Compound; Symmetry; Method; Result
La₃ZnN (lanthanum zinc nitride); Pm3̄m, cubic; r2SCAN+rVV10; heat of formation -0.76 eV/atom
Fe₂Ga₂IrMn₂Ni; P4̄m2, tetragonal; DFT-r2SCAN; largest on-site spin moment (sphere-integrated) 3.35 Bohr magnetons
C₂H₂F₃NO; P2₁2₁2₁, orthorhombic; r2SCAN+rVV10; "number of 2p electrons per nitrogen atom in filled states 3.6; band center ε_2p − E_VBM of occupied N states -4.71 eV; number of 2p electrons per fluorine atom in filled states 5.2; band center ε_2p − E_VBM of occupied F states -5.25 eV"
La3Sc; I4/mmm; DFT-r2SCAN; heat of formation 0.05 eV/atom
Cu₂Cr₃TaS₈ (copper chromium tantalum sulfide); Pmma, orthorhombic; DFT-r2SCAN; mean energy of the filled sulfur 3p states measured from the Fermi level -3.71 eV
intermetallic Sc₄IrAl₃; Pmmm, orthorhombic; DFT-r2SCAN; worst-axis resistivity scaling figure of merit ρ0 × λ 55.6 ×10⁻¹⁶ Ω m²
intermetallic GdPaRh₂; P2₁/m, monoclinic; DFT-r2SCAN; Gd-site μ_spin magnitude (incl. SOC) 7.06 Bohr magnetons
AgCuMgF6; P-31c; DFT-r2SCAN; K0 67 GPa